With HSE06, we obtain for CsPo [Pbam] (+1% biaxial strain in the (001) plane) a computed direct gap Eg,dir of 1.384 eV, a strain energy Es of 0.374 meV atom⁻¹ and an average in-plane stress (σxx + σyy)/2 (tensile > 0) of 0.144 GPa.